Computed values

Ti2ZrSnO8 (space group I-4) | DFT (PBEsol) | mean atomic volume 10.6 Å^3/atom
ZrWSiN (space group R3m), at 5 GPa | r2SCAN+SOC | mean density of states in a window of roughly ±0.2 eV centred on EF 0.552 states/eV per atom | mean magnitude of the group velocity on the Fermi surface 3.754 10⁵ m/s
ordered PbZr0.5Ti0.5O3 (space group P4/mmm) | HSEsol | calculated bandgap 2.80 eV
Si2GeC (space group Cm), at 16 GPa | DFT (PBEsol) | longest Ge–X distance (X = first-shell neighbor) 2.321 Å | change in cell volume -10.57 %
BaMnO3 (space group R3m) | DFT (PBEsol) | effective mass of electrons 2.37 m_e
CdHgSbCl (space group P3m1), at 0.5 GPa | SevenNet-l3i5 (machine-learned potential) | mean atomic volume 35.5 Å^3/atom
Zr3Al3C5 (space group P63/mmc), +2% (0001) biaxial strain, out-of-plane dimension fixed | DFT (PBEsol) | calculated bandgap 0.00 eV; vs experiment: unstrained Zr3Al3C5 (P63/mmc): band gap = 0 eV (metallic, no gap)
ordered LiTa0.5Nb0.5O3 (space group R3), -2.4% uniaxial deformation along [11-20] | DFT (PBEsol) | avg. transverse strain εT 0.552 %
Ba2Ge (space group Pnma), +2% uniaxial deformation along [100] | DFT (PBE) | elastic strain energy 1.139 meV/atom | axial stress under uniaxial loading (tensile positive) 0.473 GPa
Li6CS (space group P-6m2) | PET-OMat-S (machine-learned potential) | B0 39 GPa
Cs4Ti2S5 (space group Cm) | DFT (PBEsol) | magnetization M 0.00 Bohr magnetons per atom
MoVS3Se (space group P3m1), -3.6% biaxial strain parallel to (0001) | DFT (r2SCAN) | calculated bandgap 0.00 eV
Ge6Si5C (space group P3m1), -1.6% biaxial strain parallel to (11-20) | DFT (PBEsol) | (11-20) out-of-plane strain 0.985 %
NaScHf2O6 (space group I-42m), at 8 GPa | DFT (PBE) | mean atomic volume 12.1 Å^3/atom
Mg2SnSiAs4 (space group I-4) | SCAN (remark: doubtful: it includes the strain energy of another functional's geometry) | formation energy per atom -0.38 eV/atom
wurtzite AlSb (space group P63mc) | PET-MAD-S 1.6 (machine-learned potential) | E − EZB 6.08 meV/atom